Within r²SCAN+rVV10, ScCdNi4 [F-43m] is found to have a density of states within about 0.2 eV of the Fermi level of 0.624 states/eV per atom. Within GAM, monoclinic platinum silicide [C2/m] is found to have a density of states within about 0.2 eV of the Fermi level of 0.300 states/eV per atom and a mean Fermi velocity of 9.997 10⁵ m/s. monoclinic Sr2Ag3In [Cm] was studied in DFT (PBEsol), where its density of states within about 0.2 eV of the Fermi level equals 0.594 states/eV per atom, its shear modulus (Hill average) equals 16.38 GPa, its Young's modulus (Hill average) equals 44.08 GPa, its Drude plasma energy (mean over directions) equals 3.496 eV, its resistivity times mean free path, ρλ (mean over directions) equals 19.51 10⁻¹⁶ Ω m² and its Poisson's ratio (Hill average) equals 0.345. Within HISS, hexagonal dinickel boride [P-62m] is found to have a density of states within about 0.2 eV of the Fermi level of 0.356 states/eV per atom. Within OFR2, trigonal Sr2YS3 [P-3m1] is found to have a density of states within about 0.2 eV of the Fermi level of 0.251 states/eV per atom. rhombohedral zirconium ditelluride [R-3m] (under uniaxial strain of +1.2% in the [11-20] direction) was studied in vdW-DF3-opt2, where its density of states within about 0.2 eV of the Fermi level equals 0.307 states/eV per atom, its mean Fermi velocity equals 5.036 10⁵ m/s, its energy relative to the unstrained cell equals 0.759 meV/atom and its uniaxial stress, positive in tension equals 0.665 GPa. Within BEEF-vdW, rhombohedral BaLa2Ni [R3m] is found to have a density of states within about 0.2 eV of the Fermi level of 1.506 states/eV per atom and a mean Fermi velocity of 1.617 10⁵ m/s. Within DFT (PBEsol), HfTaNi4Si4 [Cmmm] (at 5 GPa) is found to have a density of states within about 0.2 eV of the Fermi level of 0.547 states/eV per atom. Within hybrid DFT (HSE06), orthorhombic ScZn2GaAl [Imm2] is found to have a density of states within about 0.2 eV of the Fermi level of 0.196 states/eV per atom. Within HSE12s, hexagonal molybdenum phosphide [P63/mmc] is found to have a density of states within about 0.2 eV of the Fermi level of 0.333 states/eV per atom and a mean Fermi velocity of 7.585 10⁵ m/s. Within hybrid DFT (HSE06), orthorhombic TaPSe [Immm] is found to have a density of states within about 0.2 eV of the Fermi level of 0.231 states/eV per atom. Within rMS-RPBEl, hexagonal V2InC [P63/mmc] is found to have a density of states within about 0.2 eV of the Fermi level of 0.643 states/eV per atom. Within BLYP, hexagonal Ta4AuC2S [P-6m2] is found to have a density of states within about 0.2 eV of the Fermi level of 0.339 states/eV per atom. AlB2-type yttrium disilicide was studied in DFT (PBEsol), where its density of states within about 0.2 eV of the Fermi level equals 0.579 states/eV per atom and its mean Fermi velocity equals 6.967 10⁵ m/s. Within hybrid DFT (HSE06), tetragonal V4IrAu [P4/mmm] is found to have a density of states within about 0.2 eV of the Fermi level of 0.695 states/eV per atom. Within DFT (PBEsol), trigonal Ge2Si3C3 [P3m1] (shear strain of +1.5% between the [11-20] and [1-100] directions) is found to have a density of states within about 0.2 eV of the Fermi level of 0.248 states/eV per atom, an energy relative to the unstrained cell of 1.195 meV/atom and a shear stress of 1.805 GPa. Within DFT (r2SCAN), cubic Ir3In [Pm-3m] (with the lattice vectors of Pt3In) is found to have a density of states within about 0.2 eV of the Fermi level of 1.038 states/eV per atom. Within DFT (PBEsol), hexagonal BaTiAs2 [P63/mmc] (biaxially strained by +3.6% in the (0001) plane) (remark: doubtful) is found to have a density of states within about 0.2 eV of the Fermi level of 0.333 states/eV per atom. trigonal La2YO3 [P-3m1] was studied in hybrid DFT (HSE06), where its density of states within about 0.2 eV of the Fermi level equals 0.408 states/eV per atom, its shear modulus (Hill average) equals 72.52 GPa, its Young's modulus (Hill average) equals 184.4 GPa, its elastic constant C11 equals 234.7 GPa, its elastic constant C12 equals 64.67 GPa and its elastic constant C13 equals 108.5 GPa. tetragonal Au2PdIn [I-4m2] was studied in LDA (VWN), where its density of states within about 0.2 eV of the Fermi level equals 0.406 states/eV per atom. Within SCAN, tetragonal RhCuGa2 [I-4m2] is found to have a density of states within about 0.2 eV of the Fermi level of 0.231 states/eV per atom and a mean Fermi velocity of 8.195 10⁵ m/s. Sr2ZnGa3Al4 [P-4m2] (on the lattice of La2ZnGa3Al4) was studied in HISS, where its density of states within about 0.2 eV of the Fermi level equals 0.147 states/eV per atom. tetragonal FeCoNi2 [P4/mmm] (biaxially strained by +1% in the (001) plane) was studied in HISS (remark: doubtful: it relaxed to a cell whose proportions differ from the given one's by over 8%), where its density of states within about 0.2 eV of the Fermi level equals 0.353 states/eV per atom, its spin polarisation near the Fermi level equals -50.13 %, its largest spin moment on one atom equals 3.454 μB, its energy relative to the unstrained cell equals 1.099 meV/atom and its mean in-plane stress, positive in tension equals 1.217 GPa. trigonal W2TiSe4Te2 [P3m1] (with the lattice vectors of W2CrSe4Te2) was studied in rVV10, where its density of states within about 0.2 eV of the Fermi level equals 0.493 states/eV per atom. InGa2Sn [P4/mmm] was studied in OFR2, where its density of states within about 0.2 eV of the Fermi level equals 0.439 states/eV per atom. Within PBEsol+SOC, orthorhombic CoCuPd8 [Cmmm] is found to have a density of states within about 0.2 eV of the Fermi level of 1.584 states/eV per atom, a largest spin moment on one atom of 2.111 μB and a largest orbital moment on one atom, in size of 0.160 μB. Within DFT (PBEsol), Hf3TaCN3 [Pm-3m] is found to have a density of states within about 0.2 eV of the Fermi level of 0.295 states/eV per atom. L12 VPd3 (biaxially strained by +1.6% in the (111) plane) was studied in optB88-vdW (remark: not the ground state), where its density of states within about 0.2 eV of the Fermi level equals 1.262 states/eV per atom, its mean Fermi velocity equals 2.169 10⁵ m/s, its spin polarisation near the Fermi level equals 85.38 %, its largest spin moment on one atom equals 1.408 μB and its mean in-plane stress, positive in tension equals 5.205 GPa. Within OFR2, trigonal VTi2SiC4 [P3m1] (with the lattice vectors of TaTi2SiC4) is found to have a density of states within about 0.2 eV of the Fermi level of 0.341 states/eV per atom. Within DFT (PBEsol), cubic ZnNbCu4 [F-43m] is found to have a density of states within about 0.2 eV of the Fermi level of 0.836 states/eV per atom, a shear modulus (Hill average) of 61.77 GPa, a Young's modulus (Hill average) of 165.1 GPa, an elastic constant C11 of 221.5 GPa, an elastic constant C12 of 141.0 GPa and an elastic constant C44 of 82.35 GPa. Within SCAN, tetragonal Ga2Al [P4/mmm] (remark: doubtful) is found to have a density of states within about 0.2 eV of the Fermi level of 0.391 states/eV per atom. tetragonal LaTi2Zn4 [I4/mmm] was studied in hybrid DFT (HSE06), where its density of states within about 0.2 eV of the Fermi level equals 0.466 states/eV per atom.